Simulation summary

[MEAM (force field)] tetragonal Fe2Al3 in I4/mmm, #139 (remark: without LO-TO splitting): highest Γ-point phonon frequency = 321 cm⁻¹
[PET-MAD-S 1.6+D3(BJ) (machine-learned potential)] InGaSeTe in P63mc (remark: without LO-TO splitting): highest Γ-point phonon frequency = 257 cm⁻¹
[PET-OMAD-S (machine-learned potential)] Pt4PdCu4 in I4/mmm (remark: without LO-TO splitting): highest Γ-point phonon frequency = 211 cm⁻¹
[DFT-PBEsol] trigonal Fe2Co3Pd3 in P3m1, #156 (remark: without LO-TO splitting): highest Γ-point phonon frequency = 276 cm⁻¹
[DFT-PBEsol] Cu2GeS2Se in Imm2 (remark: without LO-TO splitting): highest Γ-point phonon frequency = 377 cm⁻¹
[DFT-PBEsol] hexagonal Zr2BTe in P63/mmc, #194 (remark: without LO-TO splitting): highest Γ-point phonon frequency = 508 cm⁻¹
[SevenNet-0 (machine-learned potential)] rhombohedral LaNi2In in R-3m, #166 (remark: without LO-TO splitting): highest Γ-point phonon frequency = 188 cm⁻¹
[SevenNet-0 (machine-learned potential)] monoclinic Ba6NO3F2 in C2/m, #12 (remark: without LO-TO splitting): highest Γ-point phonon frequency = 288 cm⁻¹